Calculated properties

- BaAgZn2Ga (Imm2): DFT (PBEsol) longitudinal speed of sound in a polycrystal 3.395 km/s, transverse speed of sound in a polycrystal 1.612 km/s, elastic Debye temperature 193.3 K
- BiHgNaBr3Cl3 (P1, No. 1): DFT-LDA theoretical smallest direct gap 3.001 eV
- Hg4CdMgTe6 (P3m1, No. 156), +0.5% (0001) biaxial strain: r2SCAN meta-GGA lattice constant a 4.663 Å, lattice constant c 22.55 Å, density 6.666 g/cm³, mean distance to the nearest neighbour 2.838 Å, shortest distance from Te to its first shell of neighbours 2.808 Å, longest distance from Te to its first shell of neighbours 2.866 Å
- calcium trisulfide (Aea2, No. 41): SOGGA theoretical smallest direct gap 0.691 eV